AuSnSb (F4̄3m, cubic) by MS-B86bl → average band velocity magnitude at E_F 6.777 10⁵ m/s
SrSn2Bi (P4/mmm) by vdW-DF3-opt1 (remark: doubtful) → average band velocity magnitude at E_F 6.209 10⁵ m/s